At the transition-state theory on optB88-vdW//r2SCAN+rVV10 (no better than guessing on published processes) level, the initial uptake of tricarbonyl(cycloheptatriene)molybdenum after the inhibitor (dimethylamino)trimethylsilane (100 Pa; a layer with a one-molecule gap in each cell wherever it stays) on bare W(110) vs. amorphous Si3N4 (4.3 nm⁻² NH2, 4.3 nm⁻² NH) (partial pressure of the precursor: 10 Pa) (remark: r2SCAN+rVV10 missed its lab check on sticking probabilities; first steps on ideal surfaces, not a film's selectivity; one patch of a glass that a learned potential made; the slab has a lower form; this approach missed its lab check on selectivity; uptake on W(110) may be too high) shows a log10(R_W(110)/R_Si3N4) for uptake at 150 °C of 12.3, a log10(R_W(110)/R_Si3N4) for uptake at 250 °C of 11.0 and a log10(R_W(110)/R_Si3N4) for uptake at 350 °C of 10.1.